* monoclinic Y2TaNbO8 (C2): mBJ direction-averaged hole mass m_h (harmonic mean) 2.207 m_e
* orthorhombic CdAgPO4 (Cmcm), (001) plane strained biaxially by -1.5%: GGA-PBE (remark: doubtful) direction-averaged hole mass m_h (harmonic mean) 1.619 m_e
* Sc5In2GaN8 (Cm), +1.5% uniaxial strain along [100], other dimensions held: LAK direction-averaged hole mass m_h (harmonic mean) 0.772 m_e
* orthorhombic NaLaTi2S6 (Amm2): GGA-PBE (remark: doubtful: the gap is so narrow that the bands may be inverted) direction-averaged hole mass m_h (harmonic mean) 0.599 m_e
* orthorhombic Ba3SrZr2O8 (Amm2), +3% strain along the [001] axis, no transverse cell relaxation: GGA-PBE (remark: doubtful) direction-averaged hole mass m_h (harmonic mean) 1.463 m_e
* monoclinic ordered Sn0.125Ge0.875Se (Cm), +2.4% biaxial strain parallel to (001), zero out-of-plane strain: r2SCAN+rVV10 direction-averaged hole mass m_h (harmonic mean) 1.400 m_e, energy relative to the unstrained structure 7.959 meV per atom, avg. in-plane stress (+ = tension) 2.045 GPa
* tetragonal SrPbZr2O6 (P4/mmm), in the unit cell of SrCaZr2O6: GGA-PBEsol (remark: doubtful) direction-averaged hole mass m_h (harmonic mean) 1.583 m_e
* rhombohedral NaYbS2 (R-3m), in the unit cell of NaYbSe2: mBJ+SOC (remark: doubtful) direction-averaged hole mass m_h (harmonic mean) 0.812 m_e
* CdH2O2, free-standing 2D crystal: PBEsol+D3(BJ) (remark: doubtful) direction-averaged hole mass m_h (harmonic mean) 1.254 m_e
* beta-germanium nitride (P63/m), (0001) plane strained biaxially by +1%: GGA-PBEsol (remark: doubtful) direction-averaged hole mass m_h (harmonic mean) 3.784 m_e
* orthorhombic NaGeNO (Pca21), +3% shear, axes [001] and [010]: GGA-PBEsol (remark: doubtful) direction-averaged hole mass m_h (harmonic mean) 2.916 m_e
* K6ZnTe4 (P63mc), +2% biaxial strain in the (0001) plane: GLLB-SC direction-averaged hole mass m_h (harmonic mean) 1.046 m_e